Calculations on HfO<sub>2</sub>:Ca (3.12 cat%) in the monoclinic P21/c phase with compensating V_O on 1.56% of sites (clamped to the polar phase's (001) plane at +3% biaxial strain, in its own lowest orientation, one quasi-random Hf31CaO63 cell) with r²SCAN+rVV10 yield a Ca effective coordination number of 5.9, a mean bond distance of Ca to its bonded neighbours of 2.275 Å, a Hf effective coordination number of 6.6, a mean bond distance of Hf to its bonded neighbours of 2.128 Å, an O effective coordination number of 3.4 and a mean bond distance of O to its bonded neighbours of 2.132 Å.
Calculations on polar orthorhombic (Pca21) Hf0.5Zr0.5O2 with Ca on 3.12% of the cation sites and compensating vacancies on 1.56% of the O sites ((111) film at -3% biaxial strain, one quasi-random Zr16Hf15CaO63 cell) with r²SCAN+rVV10 yield a Ca effective coordination number of 6.1, a mean bond distance of Ca to its bonded neighbours of 2.277 Å, a Hf effective coordination number of 6.7, a mean bond distance of Hf to its bonded neighbours of 2.106 Å, a Zr effective coordination number of 6.7 and a mean bond distance of Zr to its bonded neighbours of 2.122 Å.